DFT results

When Y4Ag3In2 [C2/m] is calculated with r2SCAN, the 11 component of the elastic stiffness tensor in Voigt notation is 83.2 GPa, the 12 component of the elastic stiffness tensor in Voigt notation is 46.3 GPa, the 13 component of the elastic stiffness tensor in Voigt notation is 51.6 GPa, the 22 component of the elastic stiffness tensor in Voigt notation is 109 GPa, the 23 component of the elastic stiffness tensor in Voigt notation is 49.8 GPa and the 33 component of the elastic stiffness tensor in Voigt notation is 101 GPa.
We ran r2SCAN on AgZn3Al [Cm] and found that its 11 component of the elastic stiffness tensor in Voigt notation is 155 GPa, its 12 component of the elastic stiffness tensor in Voigt notation is 83.7 GPa, its 13 component of the elastic stiffness tensor in Voigt notation is 69.1 GPa, its 22 component of the elastic stiffness tensor in Voigt notation is 110 GPa, its 23 component of the elastic stiffness tensor in Voigt notation is 78.1 GPa and its 33 component of the elastic stiffness tensor in Voigt notation is 124 GPa.
We ran r2SCAN+rVV10 on TaNi2TeSe2 [P21/m] and found that its 44 component of the elastic stiffness tensor in Voigt notation is 40.5 GPa, its 55 component of the elastic stiffness tensor in Voigt notation is 22.7 GPa, its 66 component of the elastic stiffness tensor in Voigt notation is 16.0 GPa, its 15 component of the elastic stiffness tensor in Voigt notation is 4.8 GPa, its 25 component of the elastic stiffness tensor in Voigt notation is 11.0 GPa and its 35 component of the elastic stiffness tensor in Voigt notation is 32.7 GPa.
We ran r2SCAN on TiSn4O10 [P-1] and found that its 24 component of the elastic stiffness tensor in Voigt notation is -44.1 GPa, its 25 component of the elastic stiffness tensor in Voigt notation is 3.2 GPa, its 26 component of the elastic stiffness tensor in Voigt notation is -4.0 GPa, its 34 component of the elastic stiffness tensor in Voigt notation is -40.7 GPa, its 35 component of the elastic stiffness tensor in Voigt notation is -4.7 GPa and its 36 component of the elastic stiffness tensor in Voigt notation is 1.5 GPa.
When LaAlSe2 [Pm] is calculated with r2SCAN, the 11 component of the elastic stiffness tensor in Voigt notation is 91.1 GPa, the 12 component of the elastic stiffness tensor in Voigt notation is 43.1 GPa, the 13 component of the elastic stiffness tensor in Voigt notation is 37.4 GPa, the 22 component of the elastic stiffness tensor in Voigt notation is 107 GPa, the 23 component of the elastic stiffness tensor in Voigt notation is 38.9 GPa and the 33 component of the elastic stiffness tensor in Voigt notation is 121 GPa.
We ran r2SCAN+rVV10 on SrYAuTe3 [P21/m] and found that its 46 component of the elastic stiffness tensor in Voigt notation is 0.1 GPa.
When Mg9Sn5 [R-3] is calculated with r2SCAN, the 15 component of the elastic stiffness tensor in Voigt notation is -0.2 GPa.
When PdPtAuIn [Pmmm] is calculated with r2SCAN, the 44 component of the elastic stiffness tensor in Voigt notation is 65.4 GPa, the 55 component of the elastic stiffness tensor in Voigt notation is 80.0 GPa and the 66 component of the elastic stiffness tensor in Voigt notation is 76.7 GPa.
When FeNi4Pt [Cmmm] is calculated with r2SCAN, the 11 component of the elastic stiffness tensor in Voigt notation is 302 GPa, the 12 component of the elastic stiffness tensor in Voigt notation is 178 GPa, the 13 component of the elastic stiffness tensor in Voigt notation is 175 GPa, the 22 component of the elastic stiffness tensor in Voigt notation is 288 GPa, the 23 component of the elastic stiffness tensor in Voigt notation is 171 GPa and the 33 component of the elastic stiffness tensor in Voigt notation is 308 GPa.
We ran r2SCAN+rVV10 on TaBS [R-3m] and found that its 11 component of the elastic stiffness tensor in Voigt notation is 327 GPa, its 12 component of the elastic stiffness tensor in Voigt notation is 76.6 GPa, its 13 component of the elastic stiffness tensor in Voigt notation is 18.0 GPa, its 33 component of the elastic stiffness tensor in Voigt notation is 79.1 GPa, its 44 component of the elastic stiffness tensor in Voigt notation is 18.4 GPa and its 14 component of the elastic stiffness tensor in Voigt notation is 1.6 GPa.
We ran r2SCAN on NiCu3 [C2/m] and found that its 46 component of the elastic stiffness tensor in Voigt notation is 27.0 GPa.
We ran r2SCAN+U on Cu2CoSiO5 [C2/m] and found that its 44 component of the elastic stiffness tensor in Voigt notation is 46.7 GPa, its 55 component of the elastic stiffness tensor in Voigt notation is 55.3 GPa, its 66 component of the elastic stiffness tensor in Voigt notation is 42.6 GPa, its 15 component of the elastic stiffness tensor in Voigt notation is -42.4 GPa, its 25 component of the elastic stiffness tensor in Voigt notation is -1.3 GPa and its 35 component of the elastic stiffness tensor in Voigt notation is -45.0 GPa.